{"formula": "BiRhO3", "sg": "Cmcm", "xc": "DFT-r2SCAN", "G-modulus [GPa]": 65, "Young's modulus [GPa]": 171}
{"formula": "MgAl4B2O10", "sg": "P21/c", "xc": "DFT-r2SCAN", "G-modulus [GPa]": 154, "Young's modulus [GPa]": 377}